Computed values

the addition MoO2I2(g) + CH3OH(g) → MoO(CH3O)(OH)I2(g) was studied in PBE0-D3(BJ)//ωB97X-D3(BJ) (remark: not checked against measurements), where its enthalpy change of the reaction at 298 K equals -35.7 kJ mol⁻¹.

Within r2SCAN ΔSCF on HSE06 geometries, an Al atom (bonded to 4 O at 1.69 to 1.79 Å; 4.5 Å into the amorphous Al2O3 from the interface at the Ga face (0001) of Al0.25Ga0.75N) in a stack of Al0.25Ga0.75N(0001)–Al2O3 interface structure (remark: atoms' shifts narrowly missed their lab check; one small model of the interface; the glass has partly ordered; the frozen core made Al's shifts 12% off in test molecules; includes this model's interface dipole) is found to have an Al 2p chemical shift from the average binding energy in the bulk-like region of the Al0.25Ga0.75N of 0.62 eV.

Within r2SCAN on HSE06 geometries, an oxygen–strontium divacancy in tetragonal SrTiO3 (charge +1, spin 1/2, on the O site with 4 Sr and 2 Ti at a mean 2.49 Å, about C1 symmetry, nucleus: O with 2 Ti at 1.95 to 1.98 Å and 2 Sr at 2.60 to 2.67 Å, 2.89 Å from the atom with the most spin, mean of 2 alike) (remark: this charge is never the stable one; some of the distortion may be the host's own; in a test radical the isotropic part was over 25% off the all-electron value) is found to have an isotropic ¹⁷O hyperfine constant A_iso of -6.68 MHz and an electron–nuclear dipolar coupling constant T for ¹⁷O (A∥ = A_iso + 2T) of -5.57 MHz.

the reaction AlH(CH3)2* → Al(CH3)2* + H* on Al-terminated θ-CuAl2(001) precovered with 6.8 CH3 per nm² (1.46 nm² cell) was studied in rev-vdW-DF2 (remark: this method missed its lab check on clean surfaces' barriers; the surface itself rearranges; the layer rearranges into a higher form than its reference, and a lower one may exist; the barrier may be too high, as the path starts above the reactants' lowest state), where its energy barrier for the surface reaction from the adsorbed initial state equals 0.60 eV and its reverse activation barrier from the separately adsorbed products equals 0.30 eV.